Computed values

Crystal	Space group	System	Method	Work function [eV]
Mo5As4	I4/m	(110) surface	DFT (r2SCAN)	4.2
Nb9O(03-31) surface	P-3m1	-	DFT (r2SCAN)	4.4
NiTeSe	Pmn21	(110) surface	r²SCAN+D4	4.7
AcGe3(0001) surface	P6_3/mmc	-	DFT (r2SCAN)	3.5